Task: estimate the DFT (r2SCAN) result for MoPd6Sn (P4/mmm).
Answer: tin 5p occupation number per atom 2.5 and DOS-weighted average of E − E_F over occupied Sn 5p states -4.34 eV

Q: What does r²SCAN+rVV10 give for TlPaCl5 (C2/c)?
A: The thallium 6s occupation number per atom is 2.0, the DOS-weighted average of E − E_VBM over occupied Tl 6s states is -5.08 eV, the thallium 6p occupation number per atom is 0.6, the protactinium 6d occupation number per atom is 2.1, the protactinium 5f occupation number per atom is 1.8 and the DOS-weighted average of E − E_VBM over occupied Pa 5f states is -1.53 eV.

Q: What does DFT (r2SCAN) give for CuPuZrS4 (Imma)?
A: The copper 3d occupation number per atom is 9.7, the DOS-weighted average of E − E_F over occupied Cu 3d states is -1.96 eV, the plutonium 6d occupation number per atom is 2.1, the plutonium 5f occupation number per atom is 5.3, the DOS-weighted average of E − E_F over occupied Pu 5f states is -0.92 eV and the zirconium 4d occupation number per atom is 2.6.

Q: What does DFT (r2SCAN) give for La6CoNiAg2 (R-3)?
A: The lanthanum 5d occupation number per atom is 2.3, the DOS-weighted average of E − E_F over occupied La 5d states is -1.61 eV, the lanthanum 4f occupation number per atom is 0.2, the DOS-weighted average of E − E_F over occupied La 4f states is -1.50 eV, the cobalt 3d occupation number per atom is 7.9 and the DOS-weighted average of E − E_F over occupied Co 3d states is -2.00 eV.

Task: estimate the DFT (r2SCAN) result for ScNiGe2 (Immm).
Answer: scandium 3d occupation number per atom 1.9, DOS-weighted average of E − E_F over occupied Sc 3d states -2.35 eV, nickel 3d occupation number per atom 8.9, DOS-weighted average of E − E_F over occupied Ni 3d states -2.67 eV, germanium 4s occupation number per atom 1.4 and DOS-weighted average of E − E_F over occupied Ge 4s states -9.22 eV

Task: estimate the r²SCAN+rVV10 result for CdZnAsI (R3m).
Answer: cadmium 4d occupation number per atom 10, DOS-weighted average of E − E_VBM over occupied Cd 4d states -9.42 eV, zinc 3d occupation number per atom 10, DOS-weighted average of E − E_VBM over occupied Zn 3d states -6.97 eV, arsenic 4s occupation number per atom 1.8 and DOS-weighted average of E − E_VBM over occupied As 4s states -10.74 eV

Task: estimate the DFT (r2SCAN) result for CaCu5Al2 (Immm).
Answer: copper 3d occupation number per atom 9.8, DOS-weighted average of E − E_F over occupied Cu 3d states -3.25 eV, aluminum 3p occupation number per atom 2.7 and DOS-weighted average of E − E_F over occupied Al 3p states -2.88 eV

Q: What does DFT (r2SCAN) give for KYP4O12 (P21)?
A: The oxygen 2p occupation number per atom is 5.0 and the DOS-weighted average of E − E_VBM over occupied O 2p states is -2.89 eV.

Q: What does DFT (r2SCAN) give for Ni2CoTe2 (Ibam)?
A: The tellurium 5p occupation number per atom is 4.2 and the DOS-weighted average of E − E_F over occupied Te 5p states is -4.87 eV.

Task: estimate the DFT (r2SCAN) result for Ba2Au3Zn4Ga (P-4m2).
Answer: barium 5p occupation number per atom 6.0, DOS-weighted average of E − E_F over occupied Ba 5p states -13.75 eV, gold 5d occupation number per atom 9.8, DOS-weighted average of E − E_F over occupied Au 5d states -4.80 eV, zinc 3d occupation number per atom 10 and DOS-weighted average of E − E_F over occupied Zn 3d states -7.51 eV

Q: What does DFT (r2SCAN) give for MgSO4 (Pnma)?
A: The sulfur 3p occupation number per atom is 1.2, the DOS-weighted average of E − E_VBM over occupied S 3p states is -6.24 eV, the oxygen 2p occupation number per atom is 5.0 and the DOS-weighted average of E − E_VBM over occupied O 2p states is -2.94 eV.

Q: What does r²SCAN+U give for TiV3(PO4)6 (R3)?
A: The oxygen 2p occupation number per atom is 4.9 and the DOS-weighted average of E − E_VBM over occupied O 2p states is -3.98 eV.

Q: What does DFT (r2SCAN) give for Mg3Ag7Ga2 (I4/mmm)?
A: The silver 4d occupation number per atom is 9.8, the DOS-weighted average of E − E_F over occupied Ag 4d states is -5.33 eV, the gallium 4s occupation number per atom is 1.5, the DOS-weighted average of E − E_F over occupied Ga 4s states is -6.55 eV, the gallium 4p occupation number per atom is 3.1 and the DOS-weighted average of E − E_F over occupied Ga 4p states is -3.12 eV.

Task: estimate the DFT (r2SCAN) result for NbCrRuZn (F-43m).
Answer: zinc 3d occupation number per atom 9.9 and DOS-weighted average of E − E_F over occupied Zn 3d states -7.37 eV

Task: estimate the r²SCAN+rVV10 result for Cs2Y2Bi2S (I4/mmm).
Answer: cesium 5p occupation number per atom 6.0, DOS-weighted average of E − E_F over occupied Cs 5p states -9.66 eV, yttrium 4d occupation number per atom 1.9, bismuth 6s occupation number per atom 1.7, DOS-weighted average of E − E_F over occupied Bi 6s states -10.01 eV and bismuth 6p occupation number per atom 4.2

Task: estimate the DFT (r2SCAN) result for La2TiNbN5 (Cmc21).
Answer: lanthanum 5d occupation number per atom 1.4, DOS-weighted average of E − E_VBM over occupied La 5d states -2.51 eV, lanthanum 4f occupation number per atom 0.2, DOS-weighted average of E − E_VBM over occupied La 4f states -1.56 eV, titanium 3d occupation number per atom 2.3 and DOS-weighted average of E − E_VBM over occupied Ti 3d states -2.52 eV